Al4AuSr2Si3 [P-4m2] by r²SCAN => real part of the relative permittivity at 633 nm 0.16, absorptive part ε2 of the complex permittivity for 633 nm light 20
AlZnCuSr [R3m] by r²SCAN => real part of the relative permittivity at 633 nm -5.5, absorptive part ε2 of the complex permittivity for 633 nm light 7.9
Ga4AuBa2Ge3 [P-4m2] by r²SCAN => real part of the relative permittivity at 633 nm -2.5, absorptive part ε2 of the complex permittivity for 633 nm light 20
In4AgPt2 [R-3m] by r²SCAN => real part of the relative permittivity at 633 nm -10, absorptive part ε2 of the complex permittivity for 633 nm light 11
LuCoGa5 [P4/mmm] by r²SCAN => real part of the relative permittivity at 633 nm 7.3, absorptive part ε2 of the complex permittivity for 633 nm light 22
NbAs2 [C2/m] by r²SCAN => real part of the relative permittivity at 633 nm 21, absorptive part ε2 of the complex permittivity for 633 nm light 18
In12CuLa4 [Im-3m] by r²SCAN => real part of the relative permittivity at 633 nm -18, absorptive part ε2 of the complex permittivity for 633 nm light 21
LaScTe2 [R-3m] by r²SCAN+rVV10 => real part of the relative permittivity at 633 nm 0.03, absorptive part ε2 of the complex permittivity for 633 nm light 3.2
Mo3V4Nb [Pmmm] by r²SCAN => real part of the relative permittivity at 633 nm -0.71, absorptive part ε2 of the complex permittivity for 633 nm light 30
AuNi2Mn [P4/mmm] by r²SCAN => real part of the relative permittivity at 633 nm -2.1, absorptive part ε2 of the complex permittivity for 633 nm light 33
Ag2Cu7Ca3 [R-3m] by r²SCAN => real part of the relative permittivity at 633 nm -10, absorptive part ε2 of the complex permittivity for 633 nm light 6.3
Ni6NbMg [P4/mmm] by r²SCAN => real part of the relative permittivity at 633 nm -8.4, absorptive part ε2 of the complex permittivity for 633 nm light 40
SrPtF5 [C2/c] by r²SCAN => real part of the relative permittivity at 633 nm 0.73, absorptive part ε2 of the complex permittivity for 633 nm light 0.15
Pd12GeBi3 [P4/mmm] by r²SCAN => real part of the relative permittivity at 633 nm -5.8, absorptive part ε2 of the complex permittivity for 633 nm light 39
NiGdSb2 [P4/nmm] by r²SCAN => real part of the relative permittivity at 633 nm -2.3, absorptive part ε2 of the complex permittivity for 633 nm light 11
Pb3NiTm5 [P63/mcm] by r²SCAN => real part of the relative permittivity at 633 nm 2.3, absorptive part ε2 of the complex permittivity for 633 nm light 18